First-principles data

r2SCAN+rVV10 run on rock-salt LiF(100) deposited on rhombohedral CuAlO2(01-12) finished: ideal work of separation = 1.10 J m-2, shortest interfacial contact distance = 1.86 Å, interface dipole Δ = -2.16 eV
r2SCAN+rVV10 run on hexagonal GaS(0001) deposited on cubic ZrO2(111) finished: ideal work of separation = 0.465 J m-2, shortest interfacial contact distance = 3.26 Å, interface dipole Δ = -0.673 eV
r2SCAN+rVV10 run on Fm-3m NaF(100) on Fm-3m HfO2(111) finished: ideal work of separation = 0.642 J m-2, shortest interfacial contact distance = 2.11 Å, interface dipole Δ = -2.00 eV
r2SCAN+rVV10 run on Immm Ti3B4(001) on Pm-3m ScAl3(111) finished: ideal work of separation = 2.63 J m-2, shortest interfacial contact distance = 2.37 Å, ΔΦ (Ti3B4 relative to ScAl3) = -0.555 eV
r2SCAN+rVV10 run on hexagonal La(0001) deposited on cubic ScPt3(111), lattice match 2 finished: ideal work of separation = 3.37 J m-2, shortest interfacial contact distance = 2.70 Å, ΔΦ (La relative to ScPt3) = -1.56 eV
r2SCAN+rVV10 run on Pt(001) on In2O3(110) (bixbyite structure) (remark: this method failed a lab check: a work of adhesion's change between two substrates) finished: ideal work of separation = 1.81 J m-2, work of adhesion Wad (at most 2γ_metal) = 1.81 J m-2, Young contact angle θY = 106 degrees
r2SCAN+rVV10 run on monoclinic Pd5B2(201) deposited on fcc Cu(111) finished: ideal work of separation = 3.17 J m-2, shortest interfacial contact distance = 2.21 Å, ΔΦ (Pd5B2 relative to Cu) = -0.0425 eV
r2SCAN+rVV10 run on hexagonal Co(0001) deposited on β-W(111) finished: ideal work of separation = 4.94 J m-2, shortest interfacial contact distance = 2.42 Å, ΔΦ (Co relative to W) = 0.754 eV
r2SCAN+rVV10 run on cubic Ir(100) deposited on cubic NaCl(100) (remark: this method failed a lab check: work of separation) finished: ideal work of separation = 0.702 J m-2
r2SCAN+rVV10 run on I4/mmm In(001) on Pbcn BiVO4(010) (remark: this method failed a lab check: work of separation) finished: ideal work of separation = 0.561 J m-2
r2SCAN+rVV10 run on trigonal ZrTe2(0001) deposited on fluorite-type HgF2(111) (remark: this method failed a lab check: work of separation) finished: ideal work of separation = 0.582 J m-2
r2SCAN+rVV10 run on Cr(110) on Al-ended V2AlC(0001) (211 MAX structure) finished: ideal work of separation = 3.95 J m-2, work of adhesion Wad (at most 2γ_metal) = 3.95 J m-2, Young contact angle θY = 74.9 degrees, interfacial separation = 2.28 Å
r2SCAN+rVV10 run on cubic PrB6(111) deposited on hexagonal Si3N4(10-10) (remark: this method failed a lab check: work of separation) finished: ideal work of separation = 1.87 J m-2
r2SCAN+rVV10 run on Ir(001)/SnO2(110) interface (remark: this method failed a lab check: a work of adhesion's change between two substrates) finished: ideal work of separation = 2.03 J m-2, work of adhesion Wad (at most 2γ_metal) = 2.03 J m-2, Young contact angle θY = 115 degrees
r2SCAN+rVV10 run on Im-3m W(111) on Fddd TiGe2(010) finished: ideal work of separation = 4.14 J m-2, shortest interfacial contact distance = 2.50 Å, ΔΦ (W relative to TiGe2) = -0.366 eV
r2SCAN+rVV10 run on rhombohedral BaSiF6(11-20) deposited on hexagonal CaIn2P2(0001) finished: ideal work of separation = 0.518 J m-2, shortest interfacial contact distance = 2.54 Å, interface dipole Δ = -0.704 eV